Simulation summary

## gas-phase reaction TaCl5 + HBr → TaBrCl4 + HCl
transition-state theory with Eckart tunneling on CCSD(T)//ωB97X-D3(BJ) results
remark: the same calculation in ωB97M-V missed its lab check on rates; its basis overbinds saddles with such heavy atoms, so the barrier is probably too low
log10 of the rate constant in cm³ molecule⁻¹ s⁻¹ (100 °C, high-pressure limit): -15.7
log10 of the rate constant in cm³ molecule⁻¹ s⁻¹ (200 °C, high-pressure limit): -15.1
log10 of the rate constant in cm³ molecule⁻¹ s⁻¹ (300 °C, high-pressure limit): -14.7
log10 of the rate constant in cm³ molecule⁻¹ s⁻¹ (400 °C, high-pressure limit): -14.4